Simulation summary

r2SCAN meta-GGA run on Cl substituting for Si at the coincidence interface of tetragonal MoSi2(110) with N-terminated wurtzite AlN(000-1), one solute atom per 0.71 nm², matched at 4:9 surface cells, rotated by 0.1°, AlN strained by -2.8% and -3.1% (remark: not checked against measurements; an idealized interface, with no sites tried inside the AlN; the conductor would break within itself first; the fracture surfaces are metastable; includes a transfer of charge that parted faces wouldn't have) finished: free-surface segregation energy E_seg^FS (solute on the AlN fracture surface, referenced to a substitutional site in bulk MoSi2, negative if bound) = -4.23 eV
r2SCAN meta-GGA run on Al substituting for Si at the (211) twin boundary in C11b MoSi2, one solute atom per 0.85 nm² (remark: not checked against measurements) finished: segregation energy at the free surface without solute redistribution after cleavage, zero at a substitutional site in bulk MoSi2 (negative = segregates) = 0.08 eV
r2SCAN meta-GGA run on Sb_Si substitutional defect at the coincidence-site interface of tetragonal-phase MoSi2(110) and Ta-terminated WC-structured TaN(0001), 1 solute per 0.71 nm², 4:9 surface unit cell match, twist angle 0.1°, TaN strain 2.8% and 2.5% (remark: not checked against measurements; an idealized interface, with no sites tried inside the TaN; the host has moments that may be an artifact; the conductor would break within itself first) finished: substitutional-solute segregation energy to the MoSi2 fracture surface from bulk MoSi2 (negative for favorable segregation) = -2.56 eV
r2SCAN+rVV10 run on Cl-for-Si substitution at the commensurate interface of tetragonal MoSi2(110) with two-layer graphene, one solute atom in 0.71 nm², cells matched 4:13 at the surfaces, in-plane twist 13.9°, graphene strains 2.1% and 1.8% (remark: not checked against measurements; an idealized interface, with no sites tried inside the graphene) finished: substitutional-solute segregation energy to the MoSi2 fracture surface from bulk MoSi2 (negative for favorable segregation) = -4.93 eV
r2SCAN meta-GGA run on S substituting for Si at the coincidence interface of tetragonal MoSi2(110) with Ti-terminated TiN(111), one solute atom per 0.71 nm², matched at 4:9 surface cells, rotated by 0.1°, TiN strained by 0.9% and 0.6% (remark: not checked against measurements; an idealized interface, with no sites tried inside the TiN; the conductor would break within itself first) finished: substitutional-solute segregation energy to the MoSi2 fracture surface from bulk MoSi2 (negative for favorable segregation) = -2.57 eV